| crystal | symmetry | system | theory | remark | result |
|---|---|---|---|---|---|
| BiNiO3 | R3m | on the lattice of BiFeO3 | DFT-r2SCAN | - | mean NN distance 2.020 Å; average distance from the Ni site to its 6 nearest neighbors 2.033 Å |
| Sr$_{2}$CdZnO$_{2}$S$_{2}$ | P3m1 | on the lattice of Ba2CdZnO2S2 | r2SCAN+rVV10 | - | mean NN distance 2.275 Å; average distance from the Sr site to its 3 nearest neighbors 2.486 Å |
| PbNiBiF | P4/nmm | +1.5% uniaxial strain along [001], other dimensions held | DFT-PBEsol | - | mean NN distance 2.563 Å; shortest center-to-vertex distance in the Pb coordination polyhedron 2.526 Å; longest Pb bond length in the first coordination shell 2.526 Å |
| trigonal barium silicide | P$\bar{3}$m1 | +1.6% uniaxial strain along [11-20], other dimensions held | DFT-r2SCAN | - | mean NN distance 2.734 Å; shortest center-to-vertex distance in the Si coordination polyhedron 2.446 Å; longest Si bond length in the first coordination shell 2.464 Å |
| AlSbSe | Cm | on the lattice of InSbSe | r2SCAN+rVV10 | - | mean NN distance 2.571 Å; average distance from the Al site to its 4 nearest neighbors 2.566 Å |
| Li$_{2}$V$_{2}$Se$_{3}$S | P3m1 | on the lattice of Li2Nb2Se3S | DFT-PBEsol | - | mean NN distance 2.528 Å; average distance from the V site to its 6 nearest neighbors 2.496 Å |
| TiPbSe | P4/nmm | on the lattice of TiGeSe | DFT-PBEsol | - | mean NN distance 2.544 Å; average distance from the Pb site to its 8 nearest neighbors 2.696 Å |
| TiMnPtIn | F$\bar{4}$3m | on the lattice of TiMnPtAl | DFT-r2SCAN | doubtful | mean NN distance 2.605 Å; average distance from the In site to its 8 nearest neighbors 2.605 Å |
| NbCu$_{2}$CoAl$_{2}$ | Pmma | +2% uniaxial strain along [010], other dimensions held | DFT-r2SCAN | - | mean NN distance 2.504 Å; shortest center-to-vertex distance in the Cu coordination polyhedron 2.461 Å; longest Cu bond length in the first coordination shell 3.033 Å |
| ScWN$_{3}$ | C2/m | on the lattice of YWN3 | DFT-HSE06 | - | mean NN distance 1.932 Å; average distance from the Sc site to its 7 nearest neighbors 2.402 Å |
| hafnium(IV) sulfide | P6$_{3}$/mmc | on the lattice of TiS2 | r2SCAN+D3(BJ) | - | mean NN distance 2.495 Å; average distance from the Hf site to its 6 nearest neighbors 2.495 Å |
| chalcopyrite copper indium selenide | I$\bar{4}$2d | +1.8% shear strain between [001] and [100] | DFT-r2SCAN | - | mean NN distance 2.470 Å; shortest center-to-vertex distance in the Cu coordination polyhedron 2.421 Å; longest Cu bond length in the first coordination shell 2.426 Å |
| GeAs$_{2}$Te$_{4}$ | R$\bar{3}$m | +1% biaxial strain in the (0001) plane, other dimensions held | r2SCAN+rVV10 | - | mean NN distance 2.890 Å; shortest center-to-vertex distance in the Te coordination polyhedron 2.844 Å; longest Te bond length in the first coordination shell 3.016 Å |
| NaBiHf$_{2}$O$_{6}$ | C2/m | on the lattice of NaBiTi2O6 | DFT-HSE06 | - | mean NN distance 2.017 Å; average distance from the Hf site to its 5 nearest neighbors 2.017 Å |
| In$_{6}$WO$_{12}$ | R$\bar{3}$ | +3.6% uniaxial strain along [0001], other dimensions held | DFT-r2SCAN | - | mean NN distance 2.033 Å; shortest center-to-vertex distance in the In coordination polyhedron 2.084 Å; longest In bond length in the first coordination shell 2.336 Å |
| discandium trisulfide | Fddd | +2.4% biaxial strain in the (001) plane, other dimensions held | DFT-HSE06 | - | mean NN distance 2.566 Å; shortest center-to-vertex distance in the Sc coordination polyhedron 2.563 Å; longest Sc bond length in the first coordination shell 2.669 Å |
| In$_{4}$AlP$_{2}$Sb$_{3}$ | C2 | +1.8% shear strain between [001] and [010] | DFT-r2SCAN | - | mean NN distance 2.568 Å; shortest center-to-vertex distance in the In coordination polyhedron 2.571 Å; longest In bond length in the first coordination shell 2.827 Å |
| Y$_{6}$Te$_{2}$S | C2/m | on the lattice of In6Te2S | DFT-r2SCAN | - | mean NN distance 2.908 Å; average distance from the Y site to its 6 nearest neighbors 3.278 Å |
| In4ZrTe4 | P-1 | +2% uniaxial strain along [001], other dimensions held | DFT-PBEsol | - | mean NN distance 3.000 Å; shortest center-to-vertex distance in the In coordination polyhedron 3.097 Å; longest In bond length in the first coordination shell 3.966 Å |
| Tl2SCl4Br2 | I4/mmm | on the lattice of Tl2SeCl4Br2 | DFT-HSE06 | - | mean NN distance 2.632 Å; average distance from the S site to its 6 nearest neighbors 2.363 Å |
| La$_{2}$VNiO$_{6}$ | R$\bar{3}$ | +1% biaxial strain in the (0001) plane, other dimensions held | DFT-r2SCAN | not the ground state | mean NN distance 2.049 Å; shortest center-to-vertex distance in the La coordination polyhedron 2.422 Å; longest La bond length in the first coordination shell 2.422 Å |
| CuC4N6 | P42/mnm | on the lattice of MnC4N6 | DFT-PBEsol | - | mean NN distance 1.271 Å; average distance from the Cu site to its 6 nearest neighbors 2.205 Å |
| CdGaAsSe | R3m | on the lattice of CdGaSbSe | DFT-r2SCAN | - | mean NN distance 2.595 Å; average distance from the As site to its 4 nearest neighbors 2.636 Å |
| La$_{4}$IrRh$_{3}$Au$_{2}$ | Cm | +2.25% uniaxial strain along [100], other dimensions held | DFT-r2SCAN | - | mean NN distance 2.797 Å; shortest center-to-vertex distance in the La coordination polyhedron 2.901 Å; longest La bond length in the first coordination shell 3.524 Å |